Computed values

Q: What does r2SCAN meta-GGA give for Ni6SnSe2 [No. 107]?
A: The mean Bader charge (Ni) is 0.05 e, the mean Bader charge (Sn) is 0.57 e and the mean Bader charge (Se) is -0.43 e.

Q: What does r2SCAN meta-GGA give for Hf4Ni2S [No. 12]?
A: The states at Fermi level with spin-orbit coupling is 0.56 per eV per atom and the cohesive energy with spin-orbit coupling is 5.89 eV/atom.

Q: What does r2SCAN+rVV10 give for AgBiPdSe3 [No. 19]?
A: The electron mass (along c) is 0.44 m_e, the electron mass (along b) is 0.45 m_e and the electron mass (along a) is 0.72 m_e.

Task: estimate the r2SCAN meta-GGA result for MoNiAs2 [No. 194].
Answer: nearest neighbours (Ni–As) 2.40 Å and nearest neighbours (Mo–As) 2.56 Å

Q: What does r2SCAN meta-GGA give for SrY8 [No. 69]?
A: The field gradient Vzz (Sr) is 1.64 ×10²¹ V/m², the field gradient's asymmetry (Sr) is 0.26, the quadrupole coupling size (Sr) is 12.1 MHz and the highest NQR line (Sr) is 2.00 MHz.

Task: estimate the r2SCAN meta-GGA result for SrGa2Ge [No. 62].
Answer: mean Bader basin volume (Sr) 19.9 Å³, mean Bader basin volume (Ga) 23.1 Å³ and mean Bader basin volume (Ge) 25.6 Å³

Q: What does r2SCAN meta-GGA give for Ce2WN4 [No. 139]?
A: The shear modulus is 109 GPa, the Young's modulus is 278 GPa, the Poisson ratio is 0.27, the density is 9.01 g/cm³, the hydrostatic bulk modulus is 203 GPa and the universal anisotropy index is 0.27.

Task: estimate the r2SCAN meta-GGA result for BaAlF5 [C2/c].
Answer: electrons per atom (filled shells, Ba 5p) 5.9, band centre from the valence band top (filled shells, Ba 5p) -8.70 eV, electrons per atom (filled shells, Al 3p) 0.5, band centre from the valence band top (filled shells, Al 3p) -3.22 eV, electrons per atom (filled shells, F 2p) 5.7 and band centre from the valence band top (filled shells, F 2p) -1.72 eV

Task: estimate the r2SCAN+rVV10 result for MnGeS4 [C2/m].
Answer: elastic constant (C46) -21.6 GPa

Task: estimate the r2SCAN meta-GGA result for Cs3RbCd2Pb2 [Pm].
Answer: field gradient Vzz (Rb) -1.67 ×10²¹ V/m², field gradient's asymmetry (Rb) 0.63, quadrupole coupling size (Rb) 5.39 MHz, highest NQR line (Rb) 2.87 MHz, field gradient Vzz (Cd) -22.6 ×10²¹ V/m² and field gradient's asymmetry (Cd) 0.31

Q: What does r2SCAN+rVV10 give for Np(HF2)F4 [C2/m]?
A: The distance to the next valence band of its spin is 0.34 eV and the distance to the valence top of the other spin is 2.44 eV.

Task: estimate the r2SCAN meta-GGA result for V5W4Mn [No. 123].
Answer: volume 14.2 Å³ per atom

Q: What does r2SCAN meta-GGA give for Zr3PtO [No. 63]?
A: The mean Bader charge (Zr) is 1.35 e, the mean Bader charge (Pt) is -2.54 e and the mean Bader charge (O) is -1.52 e.

Task: estimate the r2SCAN meta-GGA result for LaAuGa3 [No. 107].
Answer: interband ε2 (3 eV) 17 and interband ε2 (5 eV) 6.9

Q: What does r2SCAN+U give for Fe23O25 [No. 2]?
A: The bulk over shear modulus is 2.52, the longitudinal sound speed is 6.80 km/s, the transverse sound speed is 3.47 km/s, the mean sound speed is 3.89 km/s, the Debye temperature is 531 K and the minimum lattice thermal conductivity is 1.6 W/(m K).
In experiments on Fe0.92O (alloy, rock salt, Fm-3m), the longitudinal speed of sound is 6.538 km/s (single crystal, 298 K, Hill average from single-crystal constants, resonance), the transverse speed of sound is 2.849 km/s (298 K, Hill average of single-crystal constants, resonance) and the Debye temperature is 440.8 K (single crystal, 298 K, from elastic constants, Hill average from single-crystal constants).

Task: estimate the r2SCAN+rVV10 result for Sr2Ge2Bi [No. 127].
Answer: theoretical band gap with spin-orbit coupling 0.00 eV